Al2YBiO6 [Cm, #8] by SevenNet-0 (machine-learned potential) (remark: doubtful: the cell and its end members may not have kept one structure) -> energy of mixing ΔE_mix (reference states: AlBiO3 and AlYO3, both in space group C2/m) 44.87 meV per atom